DFT results

B3LYP-D4/C-PCM run on second intermediate in the aqueous cleavage of the Zr-N bond of Zr(OH)3-NHZr(OH)3 (a cluster model of the oxidised surface of a nitride of Zr) by HF2⁻, 3 further explicit waters, etchant at 1 mol/L, a path on which the metal first binds the new group; at this point: with the bond whole and a new group other than water on the metal finished: Zr–N(leaving group) distance = 2.253 Å
B3LYP-D4/C-PCM run on third transition state in the aqueous cleavage of the Zr-N bond of ZrF3-NH2 (a cluster model of the oxidised surface of a nitride of Zr) by HF2⁻, 3 further explicit waters, etchant at 1 mol/L, a path on which the metal first binds the new group; at this point: Zr-N breaks finished: Zr–N(leaving group) distance = 2.978 Å, absolute value of the imaginary frequency = 163 1/cm